Calculated properties

CaSi (Cmcm), Si self-interstitial (Si_i) / PBEsol (remark: not checked against measurements) / effective formation energy at 300 °C and exact stoichiometry 2.44 eV
CdS (F-43m), coherent (111) twin boundary, rotation twin, repeat distance 34 Å along the normal / TASK on r2SCAN geometries (remark: not checked against measurements; a shift away from the gap comes only from the repetition) / calculated band gap reduction -0.008 eV / valence band maximum relative to that of the perfect crystal 0.002 eV / conduction-band-edge shift with respect to the defect-free crystal, ΔE_CBM 0.010 eV
RuAl (Pm-3m), V_Ru–He complex / PBEsol on rescaled r2SCAN geometries (remark: not checked against measurements) / log10 of the vacancy concentration per host atom required to trap 50% of the He at 100 °C -41.4 / log10 of the vacancy concentration per host atom required to trap 50% of the He at 400 °C -22.9 / log10 of the vacancy concentration per host atom required to trap 50% of the He at 800 °C -14.4
Al on Ru's site in amorphous Ru72B28, mean over sites / r2SCAN (remark: not checked against measurements; a learned potential made the glass) / substitution energy with bulk Al and bulk Ru as reference states -1.23 eV
H atom transfer from adsorbed SiH2Cl2 to the Si-terminated Mo3Si(110) surface, leaving SiHCl2* / rev-vdW-DF2 (remark: not checked against measurements) / energy of reaction with all species adsorbed separately 0.22 eV
the Σ3 (77-2)/(1 1 10)[1-10] asymmetric tilt grain boundary in bcc Ta / PBEsol (remark: not checked against measurements) / work of separation (W_sep) 4.63 J m-2
amorphous In-Ga-Zn oxide (In:Ga:Zn = 2:2:1), O atom (bonded to 2 Ga and 1 Zn; 2.61 Å from the defect) at interstitial H (charge +1; as a hydroxyl; nearest metals Ga at 2.5 Å, In at 2.7 Å, Ga at 2.8 Å, Zn at 2.8 Å and In at 2.9 Å) / HSE06 on r2SCAN geometries (remark: such values missed their lab check; a learned potential made the glass) / ¹⁷O quadrupole coupling constant (C_Q) 5.76 MHz
gas-phase dissociation GeMe(NMe2) → Ge(NMe2) + CH3 / ωB97M-V//ωB97X-D3(BJ) (remark: not checked against measurements) / BDE at 0 K 2.72 eV
Au/m-HfO2(-111) (single adatom, clean surface), not reacted with the substrate / r2SCAN+rVV10 (remark: this method missed its lab check) / −E_ads, relative to the free atom (positive for stable adsorption) 1.49 eV
clean C54 TiSi2(001) surface, C atom (bonded to H and 2 C; one of 4 alike) of intact adsorbed CoCp2, surface concentration Γ = 0.64 nm⁻² / r2SCAN ΔSCF on r2SCAN+rVV10 geometries (remark: its lab check passed, but had no case like this; the thin slab distorts; the surface is metastable, as it has a lower form; partly dissociated, with a bond stretched by over 18%; a charge-transfer final state, so the main line may lie higher) / C 1s core-electron binding energy (CEBE) from E_F on a scale anchored to one measured line 283.74 eV
GaN in the NaCl (B1) structure containing 25% calcium and 12.5% tantalum on the metal sites, no applied stress, one SQS realization with cell contents Ga30Ca12Ta6N48 / PBEsol (remark: not checked against measurements) / lattice constant a 4.519 angstrom
α-quartz SiO2, C–F complex (C_O–F_i), lowest-energy configuration for each charge state / r2SCAN (remark: not checked against measurements) / lowest of the three principal elastic dipole components, charge +1, Fermi level pinned to the VBM (positive = lattice dilation) -0.1 eV / intermediate principal value of the elastic dipole tensor (positive = expansive) for charge state +1, Fermi level at the VBM 3.7 eV / elastic dipole tensor, max. principal value (q = +1, E_F at VBM, > 0 for expansion) 5.5 eV